Simulation summary

formula & system & method & remark & imaginary vibrational frequency of S in the fixed host, lowest of three modes [cm^-1] & frequency of the second-lowest of the three sulfur vibrational modes with the host held fixed [cm^-1] & S vibrational frequency (frozen host, highest of three modes) [cm^-1] \\
\hline
additional S atom in a-Ti$_{35}$Al$_{15}$N$_{50}$ & in one cell, at the highest saddle of the easiest endless path, with nearby atoms N 1.69, Ti 2.28, Ti 2.31, Ti 2.40 Å away & r²SCAN & a learned potential made the glass & 75 & 342 & 508 \\